First-principles data

Formula	Symmetry	Case	Functional	Remark	Result
uncovered (111) face of copper	-	N atom (bonded to 2 C and Zr; N-C 1.44 to 1.45 Å, N-Zr 2.05 Å) of intact adsorbed Zr(NMe2)4, coverage = 0.67/nm2	r2SCAN on r2SCAN+rVV10 geometries	-	Bader charge of N (ground state) -1.29 e; Bader charge of N (with the core hole, counting its charge) -1.21 e; adsorbate's gain of Bader electrons with the core hole (which overstates the charge transfer) 0.48
a 6-atom Sn cluster on bare TaC(100)	-	lowest heaped or upright form	r2SCAN+rVV10	-	shortest Sn-Sn distance within the cluster 2.86 Å; shortest distance to a surface C atom 2.29 Å; net Bader charge on the cluster 0.60 e; net Hirshfeld spin moment on the cluster 0.0 μB; adhesion energy against the free cluster frozen in this shape (positive if bound) 10.17 eV
hydroxylated α-Al2O3(1-102), with 4.1 terminal OH and 4.1 bridging OH per nm²	-	ordered monolayer of the silanetriol C18H40O3Si (O-H* + R-Si(OH)3 → O-Si(OH)2R* + H2O, R = octadecyl), 4.11 molecules per nm², 1 per cell	r2SCAN+rVV10 on rev-vdW-DF2 geometries	not checked against measurements; the silanes aren't cross-linked	reaction energy per molecule (from the uncoated surface and the gas, negative if favourable) -3.40 eV
amorphous indium gallium oxide with an atomic In:Ga ratio of 1:1	-	O atom (bonded to 2 In and 1 Ga; 3.55 Å from the defect) at an O vacancy (charge 0; the missing O was bonded to 3 In and 1 Ga; nearest metals In at 1.7 Å, In at 2.0 Å, In at 2.4 Å, Ga at 2.4 Å and Ga at 3.4 Å)	r²SCAN	such values missed their lab check; a learned potential made the glass	quadrupole coupling C_Q of ¹⁷O 5.95 MHz; field-gradient asymmetry η 0.12
SiC (carborundum)	F-43m	under (001)[100] shear, all other stress components relaxed	r²SCAN	past the peak, where the crystal may have given way	strain normal to the plane (at 36.8% shear strain) 13.9 %
near-interface Si dangling bond backed by three Si, HfSiO4 on Si(001)	-	0.6 Å into the Si from interface 1, the upper (001) face of Si against HfSiO4, total charge 0, reaction: Si-H → bare Si + H on a nearby anion	r2SCAN + transition-state theory with a kT/h prefactor	one path at one site in one model; the same calculation in HSE06 missed its lab check	log10 of the zero-point-corrected forward rate per second (at 125 °C) -10.2; log10 of the zero-point-corrected forward rate per second (at 400 °C) -0.5
H interstitial in amorphous In-Mg-O (In:Mg = 5:1)	-	site mean	HISS	a learned potential made the glass; not checked against measurements; some of its traps are shallow in r2SCAN, and may ionise in a larger cell	transition level below conduction band (+1/-1) -0.77 eV; transition level below conduction band (+1/-1, after any downhill hop at each charge) -0.76 eV
amorphous In-Ga oxide (In:Ga = 2:1)	-	O atom (bonded to 3 In and 1 Ga at 1.84 to 2.51 Å), defect-free, quenched sample 8	LAK on r2SCAN geometries	such values missed their lab check; a learned potential made the glass	quadrupole coupling C_Q of ¹⁷O -3.01 MHz